DFT results

Task: estimate the r2SCAN meta-GGA result for Mg3OSn2Sr3 (P1).
Answer: longitudinal sound velocity vl (polycrystalline) 3.866 km s⁻¹, transverse acoustic velocity vT in polycrystalline form 2.303 km s⁻¹ and Debye temperature derived from elastic moduli 254.1 K

Q: What does PET-OMat-S (machine-learned potential) give for a neutral copper-site vacancy (V_Cu) (site 2 of 6) in ordered Mg0.75Zn0.25Cu2 (Cm) (36-atom cell, μi = μi(pure element))?
A: The defect formation enthalpy ΔHf is 1.02 eV.

Q: What does HSE06 hybrid DFT give for a (10-11) film of Ta5Nb2Ni6 (about 8 Å thick (on the ordered crystal's own axes), with V for the outermost Nb)?
A: The computed VBM–CBM gap is 0.00 eV.

Q: What does r2SCAN+SOC give for a (110) slab of Au2CuTa (P4mm) (film 4.1 angstroms in thickness)?
A: The average DOS within approximately ±0.2 eV of the Fermi level is 0.745 states/eV per atom.

Q: What does DFT (PBEsol) give for a zinc dopant on a palladium site (Zn_Pd) (site 3 of 3) in Co4Ni3Pd3 (P3m1) (16.7% Zn substitution)?
A: The average DOS within approximately ±0.4 eV of the Fermi level is 1.119 states/eV per atom, the spin polarization near the Fermi level is -61.69 %, the cell spin magnetic moment is 18.8 μB and the maximum spin magnetic moment on a single atom is 1.878 μB.

Task: estimate the PET-OMAD-S (machine-learned potential) result for TaMo3Se2S4Te2 (Cm) (remark: doubtful: it includes the strain energy of another functional's geometry).
Answer: E_f -0.76 eV atom⁻¹

Q: What does PET-OMat-S (machine-learned potential) give for Ge5N6O3Re (P1) (dopant pair: middle)?
A: The energy change ΔE on forming the pair from isolated defects is -0.096 eV.

Q: What does PBEsol+D3(BJ) give for a neutral aluminum-site vacancy (V_Al) (site 4 of 4) in Al4B3GaN8 (Cm) (32-atom cell, μi = μi(pure element)) (remark: doubtful: it includes the strain energy of another functional's geometry)?
A: The defect formation enthalpy ΔHf is 8.72 eV.

Q: What does r2SCAN+SOC give for a neutral Si-on-Pt antisite (7-fold site) in Zr2Pt3Si4 (P21/c) (36-atom cell)?
A: The average DOS within approximately ±0.4 eV of the Fermi level is 0.322 states/eV per atom.

Q: What does DFT (PBEsol) give for a chlorine dopant on an oxygen site (Cl_O) (site 1 of 3) in Ba2CuO7Si2 (P-421m) (1/28 substitution)?
A: The cell spin magnetic moment is 3 μB and the maximum spin magnetic moment on a single atom is 0.545 μB.

Q: What does TM give for a two-dimensional structure of ordered W0.5Mo0.5S0.5Se1.5 (P21/m) (layer number N = 1) (remark: doubtful)?
A: The electron affinity is 3.86 eV.

Task: estimate the HSE06 hybrid DFT result for a (10-10) slab of CuRh3 (R-3m) (film 7.7 angstroms in thickness).
Answer: computed VBM–CBM gap 0.00 eV

Q: What does r2SCAN meta-GGA give for AlCo6Fe3In2 (Immm)?
A: The B0 is 170 GPa.

Q: What does r2SCAN meta-GGA give for a hafnium dopant on a molybdenum site (Hf_Mo) in MoTa7 (P4/mmm) (1/4 substitution)?
A: The unit-cell parameter a is 4.658 Å, the unit-cell edge length c is 6.597 Å, the average of the 8 shortest interatomic distances from the doping site is 2.917 Å and the relative change in volume per atom is 1.115 %.

Q: What does HSE06 hybrid DFT give for a (110) slab of Ag3Cu7 (Pmmm) (film 4.0 angstroms in thickness) (remark: doubtful)?
A: The average DOS within approximately ±0.2 eV of the Fermi level is 0.226 states/eV per atom.

Task: estimate the PET-OMAD-S+D3(BJ) (machine-learned potential) result for a chlorine dopant on a tellurium site (Cl_Te) in STeW (P-6m2) (1/8 substitution).
Answer: ΔE_sub -0.61 eV

Task: estimate the PET-MAD-S 1.6 (machine-learned potential) result for AsBa2GaPd6 (R-3m).
Answer: average volume per atom 21.9 Å3/atom

Task: estimate the GW (G₀W₀@HSE06) result for Na substituting for Li in LiNbO2 (P63/mmc) (12.5% Na).
Answer: computed width of the largest electronic gap close to EF 2.652 eV and computed HOMO-LUMO energy gap ΔEHL 2.652 eV

Q: What does PET-MAD-S 1.6 (machine-learned potential) give for a neutral zinc-site vacancy (V_Zn) in NiPtTiZn (I-4m2) (32-atom cell, μi = μi(pure element))?
A: The defect formation enthalpy ΔHf is 1.57 eV.

Task: estimate the HSE06 hybrid DFT result for neutral arsenic on the tin site (As_Sn) in AsSn (I4mm) (supercell of 32 atoms).
Answer: average DOS within approximately ±0.4 eV of the Fermi level 0.239 states/eV per atom

In experiments on undoped ZrSiO4 (body-centred tetragonal, I41/amd), the band gap is 6.5 eV (approximate experimental value).
Q: What does DFT-LDA give for Ir substituting for Zr in ZrSiO4 (I41/amd) (1 in 6)?
A: The computed width of the largest electronic gap close to EF is 0.816 eV and the computed HOMO-LUMO energy gap ΔEHL is 0.175 eV.

Task: estimate the vdW-DF2 result for Re substituting for Si (next to 6 Co and 3 Ti) in TiCoSi (P31m) (1 in 9).
Answer: ΔE_sub 1.92 eV

Task: estimate the r2SCAN meta-GGA result for MnAg3S4 (I-42m).
Answer: unit-cell parameter a 5.681 Å, unit-cell edge length c 10.73 Å, density ρ 4.862 g/cc, average nearest-neighbor distance 2.292 Å and separation of the closest pair of atoms 2.160 Å

Q: What does HSE06 hybrid DFT give for Bi substituting for W in W2MoReS8 (Imm2) (1 in 4) (remark: doubtful: it includes the strain energy of another functional's geometry)?
A: The ΔE_sub is 6.60 eV.